DFT results

| formula | symmetry | case | theory | result |
|---|---|---|---|---|
| Ba2PdSr3 | Immm, #71 | -2.4% biaxial strain in the (001) plane | DFT-r2SCAN | longest Ba–X distance (X = first-shell neighbor) 4.890 Å; lattice strain Δd/d_0 of the (001) planes 1.782 % |
| BaCo2N2Pd2Sr3 | Fmmm, #69 | +1% biaxial strain in the (010) plane | DFT-r2SCAN | longest Ba–X distance (X = first-shell neighbor) 2.852 Å; lattice strain Δd/d_0 of the (010) planes -0.543 % |
| As2Ba3Br3PSr3 | Cm, #8 | +3.6% biaxial strain in the (010) plane | DFT-r2SCAN | longest Ba–X distance (X = first-shell neighbor) 3.638 Å; lattice strain Δd/d_0 of the (010) planes -2.081 % |
| Ba2O5RbTa | Immm, #71 | +0.8% biaxial strain in the (010) plane | DFT-r2SCAN | longest Ba–X distance (X = first-shell neighbor) 2.760 Å; lattice strain Δd/d_0 of the (010) planes -0.612 % |